Computed values

Ba2Ag3InAl4 (P-4m2), neutral Ba vacancy, 30-atom cell, from the pure elements; PET-OMat-S (machine-learned potential); formation energy E$_f$ 2.78 eV
La$_8$Ge$_5$Sb (I$\bar{4}$), neutral La monovacancy (V$_\text{La}$) (9-fold site), 28-atom cell, from the pure elements; HSE06 hybrid DFT (remark: doubtful: it includes the strain energy of another functional's geometry); formation energy E$_f$ 2.84 eV
Sr$_3$GeSe$_4$ (Pmn2$_1$), neutral Ge monovacancy (V$_\text{Ge}$), 32-atom cell, from the pure elements; SevenNet-0 (machine-learned potential) (remark: doubtful: the cell, or its vacuum, may be too small for this result); formation energy E$_f$ 0.93 eV
In$_3$GaAl$_3$P$_7$ (Cm), neutral In-on-Al antisite (In$_\text{Al}$) (site 2 of 3), 42-atom cell, from the pure elements; GGA-PBEsol (remark: doubtful: it relaxed to a cell whose proportions differ from the given one's by over 8%); formation energy E$_f$ 0.66 eV
Au$_6$Ag$_5$Cu (Immm), neutral Cu-on-Ag antisite (Cu$_\text{Ag}$) (site 1 of 3), 36-atom cell, from the pure elements; r2SCAN meta-GGA; formation energy E$_f$ 0.28 eV
RuNi$_3$Si$_4$ (R3), neutral Ni-on-Ru antisite (Ni$_\text{Ru}$), 32-atom cell, from the pure elements; HSE06 hybrid DFT (remark: doubtful: it includes the strain energy of another functional's geometry); formation energy E$_f$ 1.27 eV
Mg$_4$Au$_2$Zn (R$\bar{3}$m), neutral Mg monovacancy (V$_\text{Mg}$) (13-fold site), 28-atom cell, from the pure elements; r2SCAN+D3(BJ); formation energy E$_f$ 1.44 eV
iron carbide (Fe$_3$C) (P6$_3$22), neutral C monovacancy (V$_\text{C}$), 24-atom cell, C-rich; HSE06 hybrid DFT (remark: doubtful: it includes the strain energy of another functional's geometry); formation energy E$_f$ -1.07 eV
MnPt8 (I4/mmm), neutral Mn-on-Pt antisite (next to 1 Mn and 11 Pt), 27-atom cell, Pt-rich; GGA-PBEsol; formation energy E$_f$ 0.62 eV
In$_4$Al$_4$As$_3$Sb$_5$ (Fmm2), neutral As-on-Al antisite (As$_\text{Al}$) (next to 2 As and 2 Sb), 32-atom cell, from the pure elements; r2SCAN meta-GGA; formation energy E$_f$ 1.94 eV
MgMoPt6 (P4/mmm), neutral Mg-on-Pt antisite (next to 4 Mo and 8 Pt), 32-atom cell, from the pure elements; SCAN (remark: doubtful: it includes the strain energy of another functional's geometry); formation energy E$_f$ -0.58 eV
Cd$_4$HgSeTe$_4$ (Cm), neutral Te monovacancy (V$_\text{Te}$) (next to 4 Cd), 30-atom cell, from the pure elements; r2SCAN+D4+SOC (remark: doubtful: it includes the strain energy of another functional's geometry); formation energy E$_f$ 2.97 eV
In5GaS8 (I-4), neutral In vacancy (6-fold site), 28-atom cell, from the pure elements; DFT-LDA (remark: doubtful: it includes the strain energy of another functional's geometry); formation energy E$_f$ 0.45 eV
Ti2RhNiSb2 (R3m), neutral Ti vacancy (10-fold site), 24-atom cell, from the pure elements; optB88-vdW (remark: doubtful: it includes the strain energy of another functional's geometry); formation energy E$_f$ -0.40 eV
Sc3GaAl2N6 (P-3m1), neutral Sc vacancy (site 2 of 2), 48-atom cell, from the pure elements; r2SCAN+rVV10 (remark: doubtful: it includes the strain energy of another functional's geometry); formation energy E$_f$ 9.75 eV
La2Pd3InSi4 (P-4m2), neutral In-on-Si antisite (site 2 of 3), 30-atom cell, from the pure elements; PET-OMat-S (machine-learned potential); formation energy E$_f$ 0.87 eV
Zr$_2$Cu$_2$Ga$_3$ (P2$_1$/m), neutral interstitial Zr (Zr$_\text{i}$), 28-atom cell, from the pure elements; HSE06 hybrid DFT (remark: doubtful: it includes the strain energy of another functional's geometry); formation energy E$_f$ 3.34 eV
TaNbCN (P63mc), neutral C vacancy, 32-atom cell, from the pure elements; TM (remark: doubtful: it includes the strain energy of another functional's geometry); formation energy E$_f$ 1.55 eV
Ta2RuNiSi2 (R3m), neutral Si interstitial, 24-atom cell, from the pure elements; rSCAN (remark: doubtful: it includes the strain energy of another functional's geometry); formation energy E$_f$ 1.88 eV
Zn$_6$SeTe$_5$ (Pm), neutral Te monovacancy (V$_\text{Te}$) (site 1 of 5), 24-atom cell, from the pure elements; r2SCAN meta-GGA; formation energy E$_f$ 3.66 eV
Ti$_2$WSi$_2$ (P4/mbm), neutral W monovacancy (V$_\text{W}$), 30-atom cell, from the pure elements; SevenNet-0 (machine-learned potential); formation energy E$_f$ 1.70 eV
aluminum antimonide (AlSb) (P4$_2$/mnm), neutral Al monovacancy (V$_\text{Al}$), 32-atom cell, Al-rich; MACE-MPA-0+D3(BJ) (machine-learned potential); formation energy E$_f$ 1.24 eV
Ca2AgZn3Sn4 (P-4m2), neutral Sn vacancy (site 1 of 3), 30-atom cell, from the pure elements; HSE06 hybrid DFT (remark: doubtful: it includes the strain energy of another functional's geometry); formation energy E$_f$ 0.43 eV
TaNb$_2$WSe$_8$ (Pmm2), neutral Se monovacancy (V$_\text{Se}$) (next to 1 Nb and 2 Ta), 24-atom cell, from the pure elements; vdW-DF-cx (remark: doubtful: it includes the strain energy of another functional's geometry); formation energy E$_f$ 2.55 eV